Calculated properties

According to DFT-LDA, the (110) surface of Zn2CdS3 [Cmc21] (17.5 Å film) (remark: doubtful: it includes the strain energy of another functional's geometry) has a surface energy of 0.56 J/m^2.